Calculated properties

NdRh₄B₄ (P4₂/nmc) / DFT-r2SCAN / main component Vzz of the EFG tensor at Rh -2.96 ×10²¹ V/m² / η of the EFG at Rh 0.67 / main component Vzz of the EFG tensor at B -0.40 ×10²¹ V/m² / η of the EFG at B 0.46 / size of the B NMR quadrupolar coupling CQ 0.392 MHz / highest B NQR frequency 0.203 MHz
Pt5Cu2Ga (Pbam) / DFT-r2SCAN / main component Vzz of the EFG tensor at Cu 1.08 ×10²¹ V/m² / η of the EFG at Cu 0.59 / size of the Cu NMR quadrupolar coupling CQ 5.75 MHz / highest Cu NQR frequency 3.04 MHz / main component Vzz of the EFG tensor at Ga 4.51 ×10²¹ V/m² / η of the EFG at Ga 0.75
CaYCuAs₂ (P6₃mc) / DFT-r2SCAN / main component Vzz of the EFG tensor at Cu 6.71 ×10²¹ V/m² / η of the EFG at Cu 0.00 / size of the Cu NMR quadrupolar coupling CQ 35.7 MHz / highest Cu NQR frequency 17.8 MHz
Ta4W3Mn (P4/mmm) / DFT-r2SCAN / main component Vzz of the EFG tensor at Mn -2.82 ×10²¹ V/m² / η of the EFG at Mn 0.00 / size of the Mn NMR quadrupolar coupling CQ 22.5 MHz / highest Mn NQR frequency 6.76 MHz